An O–P defect pair (O_P–P_In) in zincblende InP (space group #216) (global-minimum configuration found for each charge state) was studied in HSE06, where its slope of the formation energy with tensile biaxial strain in the (001) plane (charge +3, Fermi level at the valence band top) equals -17 meV/%, its slope of the formation energy with tensile strain under uniaxial stress along [110] (charge +3, Fermi level at the valence band top, minimum over orientations) equals -32 meV/% and its slope of the formation energy with tensile strain under uniaxial stress along [110] (charge +3, Fermi level at the valence band top, maximum over orientations) equals 15 meV/%.
HfCl4 adsorbed on bare TiC(100) (coverage 0.82 per nm², intact) was studied in vdW-DF2 (remark: the same calculation in r2SCAN+rVV10 missed its lab check), where its adsorption energy (negative if bound) equals -1.96 eV.
the dissociation of adsorbed NO into adsorbed N and O on Mo(111) was studied in harmonic transition-state theory on r²SCAN+rVV10//rev-vdW-DF2 (remark: the same calculation in rev-vdW-DF2 missed its lab check on barriers), where its log10 of the forward rate constant in s⁻¹ (200 °C) equals 11.5, its log10 of the forward rate constant in s⁻¹ (300 °C) equals 11.7, its log10 of the forward rate constant in s⁻¹ (400 °C) equals 11.9 and its log10 of the backward rate constant in s⁻¹ (300 °C, per site at unit coverages) equals -13.6.
Within r2SCAN, a H interstitial (Hᵢ) in cubic ZnSe (global-minimum configuration found for each charge state) (remark: not checked against measurements) is found to have a transition level above valence band (+1/-1) of 1.31 eV, a pressure coefficient of the transition level's height above the valence band (+1/-1) of -36 meV/GPa and a pressure coefficient of the transition level's depth below the conduction band (+1/-1) of 102 meV/GPa.
the gas-phase dissociation BCl(NMe2)2 → B(NMe2)2 + Cl was studied in ωB97M-V//ωB97X-D3(BJ) (remark: not checked against measurements), where its bond dissociation energy at 0 K equals 5.32 eV.
a near-interface Si dangling bond with three C back-bonds at Al₂O₃/4H-SiC(0001) (0.9 Å into the 4H-SiC from interface 1, the Si face, (0001), of 4H-SiC against Al2O3, total charge +1, reaction: among the atoms of Si-H + H in a bond of the channel, a step that breaks C-H, Si-H and Al-O and forms O-H) was studied in r2SCAN (remark: one path at one site in one model; not checked against measurements), where its energy of the initial state relative to the neutral dangling bond alone, H2 in the gas and a hole at the valence edge of 4H-SiC equals -0.70 eV and its energy of the final state relative to the neutral dangling bond alone, H2 in the gas and a hole at the valence edge of 4H-SiC equals -2.20 eV.
Si at the coincidence interface of Cu(111) with Si-terminated 3C-SiC(111) (one solute atom per 0.72 nm², matched at 13:9 surface cells, rotated by 13.9°, SiC strained by -1.4% and -1.4%) was studied in r2SCAN (remark: not checked against measurements; an idealized interface, with no sites tried inside the SiC), where its segregation energy from a substitutional site in bulk Cu (negative if bound) (most stable site) equals -0.34 eV.
A Si atom (bonded to H and 3 C) of intact adsorbed SiHMe3 on clean NiSi(010) (Pnma setting, b the shortest axis) (coverage 0.89 × 10¹⁴ cm⁻²) was studied in r²SCAN ΔSCF on r²SCAN+rVV10 geometries (remark: not checked against measurements; the thin slab distorts; the surface is metastable, as it has a lower form), where its core-level Si 2p3/2 binding-energy shift (relative to Si bonded to H and 3 C in gaseous SiHMe3, after adding the adsorbate-free surface's work function) equals -0.81 eV, its initial-state part of the Si 2p3/2 shift (relative to Si bonded to H and 3 C in gaseous SiHMe3, after adding the adsorbate-free surface's work function) equals 1.37 eV and its final-state (screening) part of the Si 2p3/2 shift (relative to Si bonded to H and 3 C in gaseous SiHMe3, after adding the adsorbate-free surface's work function) equals -2.18 eV.
SiH(NMe2)3 adsorbed on TiN(111), with a full layer of O in the places of the next N, and H on one O in three (intact molecule, surface coverage 1.08 nm^-2) was studied in r²SCAN+rVV10 (remark: not checked against measurements; an idealized termination), where its adsorption energy (negative if bound) equals -1.13 eV.
The recoil ejection of O from the surface of fluorinated (1̄11) facet of m-ZrO₂ carrying 18.0 F per nm² (outward normal impulse on the oxygen atom, bound to the surface via 3 zirconium neighbors and recessed 1.89 Å from the highest atom, 1.33 nm² simulation cell at 0 K) was studied in r²SCAN molecular dynamics (remark: not checked against measurements; from the kinematics of one elastic head-on hit from behind, so not a sputtering threshold), where its minimum He ion energy to give the threshold recoil equals 16.9 eV, its minimum Ne ion energy to give the threshold recoil equals 11.0 eV, its minimum Ar ion energy to give the threshold recoil equals 13.2 eV, its minimum Kr ion energy to give the threshold recoil equals 20.1 eV, its minimum Xe ion energy to give the threshold recoil equals 27.9 eV and its minimum electron energy to give the threshold recoil equals 73.6 keV.
gaseous TaClBr3 (name: tribromochlorotantalum) was studied in binary-encounter-Bethe (BEB) theory on Hartree-Fock orbitals with an ωB97M-V threshold (remark: not checked against measurements; Hartree-Fock's electronic state may differ from DFT's), where its total electron-impact ionization cross section at 50 eV equals 17.6 Å², its total electron-impact ionization cross section at 70 eV equals 18.1 Å², its total electron-impact ionization cross section at 100 eV equals 17.2 Å², its total electron-impact ionization cross section at 200 eV equals 13.1 Å², its total electron-impact ionization cross section at 500 eV equals 7.48 Å² and its total electron-impact ionization cross section at 1000 eV equals 4.48 Å².
Within ωB97M-V/SMD//B3LYP-D4 with 12 explicit outer waters, the monocation [Ni(C₂HO₄)(H₂O)₅]⁺ in water solution (octahedral, triplet, ligand bound by 1 carboxyl O, protonated at carboxyl O; ligand, in any protonation state: oxalate) is found to have a total intrinsic atomic orbital charge on the outer waters of 0.34 e.
single Ga atom on freestanding pristine monolayer GaSe (where the atom settles on the sheet) was studied in r²SCAN+rVV10 (remark: this method missed its lab check), where its distance from the sheet's mid-plane equals 4.38 Å.
The reaction H* + H* → H2(g) (recombinative desorption) at two neighbouring top atoms (N-H and N-H) on AlN(0001̄) surface with hydrogen adatoms (0.75 ML H coverage, 1.00 nm² surface cell) was studied in rev-vdW-DF2//r²SCAN+rVV10 (remark: not checked against measurements; the path was followed in a higher electronic state), where its reaction energy (to the adsorbed products, before desorption) equals 4.67 eV and its desorption energy of the gaseous product equals 0.05 eV.
Within transition-state theory on optB88-vdW//r²SCAN+rVV10, the reaction Mo(NtBu)2(NMe2)2 → Mo(NtBu)2(NMe2)* + NMe2* (Mo(NtBu)2(NMe2)2 = bis(tert-butylimido)bis(dimethylamido)molybdenum) at a full inhibitor layer of pyridine (bound by pyridine → C5H4N* + ½ H2; 4.7 per nm²), less one molecule per cell, on bare W(110) (1.48 nm² cell, gas at 10 Pa) (remark: not checked against measurements; from a constrained structure, not a true saddle; with estimated vibrations) is found to have a log10 of the rate constant of the reaction from the adsorbed state in s⁻¹ (250 °C) of -19.5.
The band of the skeletal bend at La bonded to five F and three O (mixed with the antisymmetric La-F stretch of F bonded to three La; skeletal bend at La bonded to six F and two O; the lower in wavenumber of 2 such; one mode per cell) on fluorinated hexagonal La2O3(0001), with 15.0 F per nm² (computational cell 1.2 nm² in area) was studied in PBEsol (remark: such values missed their lab check in r2SCAN+rVV10; one of several forms of this termination), where its harmonic wavenumber equals 433 cm-1.
gaseous CF2I2 (name: difluorodiiodomethane) was studied in ωB97X-D3(BJ), where its Hirshfeld charge on the C atom equals 0.08 e, its Hirshfeld charge on each F atom equals -0.07 e and its Hirshfeld charge on each I atom equals 0.03 e.
A vacancy–H defect pair (v_O–Hᵢ) in Cu₂O (space group #224) (charge +1, D2d but nearly Td symmetry) was studied in HSE06 at r²SCAN's lattice (remark: the H fills the vacancy), where its mean distance from H to 4 Cu neighbours (for the defect's H, 72-site cell, one k-point) equals 1.646 Å.
solid C10H24Cl2N6Si (SMILES CN(C)C(=N[Si](Cl)(Cl)N=C(N(C)C)N(C)C)N(C)C) (molecular solid, P21/c, 4 f.u. per primitive cell, assumed isostructural with the germanium analogue) was studied in r²SCAN+rVV10//rev-vdW-DF2 (remark: the same calculation in rev-vdW-DF2 missed its lab check on differences between like compounds), where its static sublimation energy (no vibrations) equals 141.9 kJ/mol and its sublimation enthalpy at 298 K (estimated as the static energy minus 2RT) equals 137.0 kJ/mol.
electron-impact cracking of WO₂(NH₂) gas to WO₂⁺ + NH₂ + 2e⁻ was studied in ωB97M-V//ωB97X-D3(BJ) (remark: not checked against measurements), where its thermochemical threshold energy at 0 K equals 13.50 eV.
Within HSE06, Si_Hf in the TaN(001)/a-HfO₂/TaN(001) stack (site coordinated to 1 N and 6 O, 2.4 Å from the electrode's surface plane at interface 1, 8.0×10¹³ cm⁻²) (remark: one site in one model; includes a wider rearrangement of the stack; a hybrid's energy for a metal is a doubtful reference; not checked against measurements) is found to have a formation energy at the electrode's Fermi level (against Si and hcp Hf) of 2.85 eV.
Within r²SCAN+rVV10, the etch step (*Si)CF3 + HF(g) → *SiF + CHF3(g) (HF breaking the last C-Si back bond; once the site has reacted with 2 F2; C in place of the reacting Si atom) on silicon (100) surface in the 2×1 reconstruction with one fluorine atom at each end of every dimer (simulation box with 1.18 nm² in-plane area) (remark: its k-points omit Γ, so the gap may be too wide; may include the relief of strain in an etched pit) is found to have a highest occupied level of the slab (after the step, with any gaseous product gone, relative to vacuum) of -6.84 eV and a lowest unoccupied level of the slab (after the step, with any gaseous product gone, relative to vacuum) of -5.28 eV.
Within optB88-vdW//r²SCAN+rVV10, the reaction O-H* + HfCp2Cl2 → O-Hf(C5H5)2Cl* + HCl (HfCp2Cl2 = dichlorobis(cyclopentadienyl)hafnium) at a full inhibitor layer of acetic acid (bound by AcOH + OH* → C2H3O2* + H2O; 6.7 per nm²), less one molecule per cell, on amorphous HfO₂ surface bearing 6.7 OH groups per nm² (1.19 nm² of surface per supercell) (remark: not checked against measurements; a surface atom is drawn up, over an unknown barrier; one patch of a glass that a learned potential made) is found to have a reaction energy (from the separated reactants to the adsorbed products) of -0.20 eV and a reaction energy (from the separated reactants to the separated products) of 0.14 eV.
body-centered cubic Mg ((111)-oriented single crystal, current in the (111) plane at 90° to [101̄], completely diffuse boundary scattering at the surfaces) was studied in r²SCAN + a Boltzmann size-effect model (remark: the phonons aren't converged; the lattice has imaginary phonons at 295 K in one or more functionals), where its thin-film resistivity at 295 K (5 nm thick) equals 14.2 μΩ cm, its thin-film resistivity at 295 K (10 nm thick) equals 10.4 μΩ cm and its thin-film resistivity at 295 K (20 nm thick) equals 8.22 μΩ cm.
Within ωB97X-D3(BJ), the gas-phase formation of MoO₂ClI and AlClI₂ from MoO₂Cl₂ and AlI₃ via ligand exchange is found to have a Mo-Cl distance (reacting bond in the first reactant) of 2.24 Å, a Mo-Cl Mayer bond order (reacting bond in the first reactant) of 1.00, a Hirshfeld charge on the Mo in the first reactant of 0.89 e, a Al-I distance (reacting bond in the second reactant) of 2.43 Å, a Al-I Mayer bond order (reacting bond in the second reactant) of 1.29 and a Hirshfeld charge on the Al in the second reactant of 0.35 e.
regular Si-O bond near the a-HfO₂/a-SiO₂ interface (1.3 Å into the amorphous SiO2 from interface 1, total charge 0, reaction: Si-O + H2 → Si-H + H-O) was studied in HISS + transition-state theory with a kT/h prefactor (remark: one path at one site in one model; not checked against measurements), where its log10 of the zero-point-corrected forward rate per second (at 125 °C) equals -41.0 and its log10 of the zero-point-corrected forward rate per second (at 400 °C) equals -18.7.
Within RPBE//rev-vdW-DF2, CCCCC* → CCCC* + C* on Al/Ir-terminated IrAl(110) is found to have an activation barrier from the adsorbed reactant of 2.14 eV.
NaCl-type BaO (stress-free, space group Fm-3m, pseudocubic axes a ≤ b ≤ c, single domain at 0 K and fixed strain) was studied in LDA (remark: not checked against measurements; the soft mode is very sensitive to the pseudopotentials), where its permittivity between fields of ±1 MV/cm (along c) equals 82.2, its polarization induced by 1 MV/cm (along c) equals 7.19 μC/cm² and its energy density stored at 1 MV/cm (along c) equals 3.36 J/cm³.
polar orthorhombic (Pca21) HfO2 with Ce on 6.25% of the cation sites ((001) film at +3% biaxial strain, one quasi-random Hf30Ce2O64 cell) was studied in PBEsol (remark: not checked against measurements), where its mean static permittivity (at fixed strain) equals 28.3, its static permittivity normal to the film (at fixed strain) equals 28.0, its mean optical permittivity equals 5.31, its static permittivity along the long axis a (at fixed strain) equals 22.9, its static permittivity along b (at fixed strain) equals 33.9 and its static permittivity along the polar axis c (at fixed strain) equals 28.0.
A Ga atom (bonded to 5 O at 1.84 to 2.05 Å) in amorphous In-Ga-Zn oxide (In:Ga:Zn = 2:2:1) (defect-free, quenched sample 7) was studied in r²SCAN with semicore states (remark: such values missed their lab check; a learned potential made the glass), where its quadrupole coupling C_Q of ⁷¹Ga equals -8.3 MHz.
The etch step *Zn + *OH + HCl(g) → *Zn-Cl + H2O(g) (HCl turning OH into H2O; once the site has reacted with 1 HCl) on pristine wurtzite ZnO(101̄0) (simulation box with 1.34 nm² in-plane area) was studied in RPBE//r²SCAN+rVV10 (remark: not checked against measurements), where its reaction energy (from the separated reactants to the separated products) equals -0.21 eV.
Within r²SCAN-D4//ωB97X-D3(BJ), the gas-phase dissociative ionization e⁻ + RuCl3(NH2) → RuCl2(NH2) + Cl⁺ + 2 e⁻ (remark: not checked against measurements) is found to have a thermochemical threshold energy at 0 K of 15.92 eV.